crystal & space group & case & method & remark & result \\
\hline
α-quartz SiO2 & P3221 & Mg on Si's site next to a vacancy of O, charge +1, spin 1/2, about C1 symmetry, nucleus: O with 1 Si at 1.57 Å and 1 Mg at 1.80 Å, 3.14 Å from the atom with the most spin & PBEsol on HSE06 geometries & HSE06, which gave the structure, may spread the hole too far & ¹⁷O A$_{iso}$ -2.73 MHz; b(¹⁷O) in A∥ = a + 2b -16.3 MHz; ¹⁷O nuclear quadrupole coupling e²Qq/h -2.07 MHz; spin-up minus spin-down electron count in the atom's Voronoi cell 0.111 electrons \\
hydrogen-passivated Si(100)-2×1 surface with a single H on every dimer atom & - & Cl atom (bonded to Nb; Cl-Nb 2.33 Å; one of 4 alike) of intact adsorbed NbCl5, 0.85 nm⁻² coverage & r2SCAN on r2SCAN+rVV10 geometries & - & ground-state QTAIM charge of Cl -0.51 e \\
amorphous InGaZnO$_{4}$ quenched at 270 K/ps & - & O atom (bonded to 3 Ga; 2.77 Å from the defect) at an O vacancy holding one H (charge +1; as H on metal; the missing O was bonded to 1 In, 1 Ga and 2 Zn; nearest metals Ga at 1.9 Å, Zn at 2.4 Å, Zn at 2.5 Å, In at 2.8 Å and Ga at 3.3 Å) & HSE06 on r2SCAN geometries & such values missed their lab check; a learned potential made the glass & oxygen-17 quadrupolar coupling C_Q 5.21 MHz \\
gaseous ZrH3 & - & name: zirconium trihydride & B2GP-PLYP-D3(BJ)//ωB97X-D3(BJ) & not checked against measurements; a ground state's spin is unsure & adiabatic electron affinity 0.63 eV; VDE (anion) 0.74 eV \\
hydroxylated m-HfO$_{2}$($\bar{1}$11) slab with 2.3 singly coordinated and 2.3 bridge-bonded OH groups per nm² of surface & - & surface Hf atom (bonded to 6 O, and to C of the adsorbate; 1.9 Å below the adsorbate-free surface's top heavy atom) beside intact adsorbed CO, 0.76 nm⁻² coverage & r2SCAN ΔSCF on r2SCAN+rVV10 geometries & its lab check passed, but had no case like this; less sure for a transition metal in a compound & Hf 4f7/2 core-level shift with respect to the substrate line -0.15 eV; initial-state term of ΔE$_{B}$(Hf 4f7/2) relative to the substrate line -0.26 eV; final-state term of ΔE$_{B}$(Hf 4f7/2) relative to the substrate peak 0.11 eV \\
single silver atom substituted into the ruthenium lattice 3.0 Å beneath the (10$\bar{1}$0) face & - & - & rev-vdW-DF2 & - & height of the silver atom over the uppermost atoms of the pristine surface -3.02 Å; Ag off-centering distance 0.01 Å; Ag–Ru nearest-neighbour distance 2.70 Å; QTAIM charge of Ag -0.11 e; maximum displacement of the host atoms 0.07 Å \\
monoclinic ZrO$_{2}$ & - & complex formed by an interstitial H atom and N incorporated on the O sublattice, charge -1, spin 1/2, on the O site with 3 Zr at a mean 2.09 Å, about C1 symmetry, nucleus: Zr with 7 O at 2.03 to 2.28 Å, 3.35 Å from the atom with the most spin & r2SCAN on HSE06 geometries & this charge is never the stable one & spin-up minus spin-down electron count in the atom's Voronoi cell 0.056 electrons \\